Calculated properties

1. an O vacancy near the interface of amorphous Al2O3 on amorphous SiO2, 5.4 Å into the amorphous Al2O3 from interface 2, at a site bonded to 2 Al: hybrid DFT (HSE06) (remark: one site in one model; a metastable level; this method missed its lab check; includes rebonding) charge transition level above the a-Al2O3 VBM for +1 → 0, at the fixed geometry of the initial charge state 5.37 eV, lattice relaxation energy following the vertical +1 → 0 transition 1.84 eV, charge transition level above the a-Al2O3 VBM for 0 → +1, at the fixed geometry of the initial charge state 1.47 eV, lattice relaxation energy following the vertical 0 → +1 transition 2.06 eV, ΔQ between the relaxed geometries of charge states +1 and 0 6.1 amu^½ Å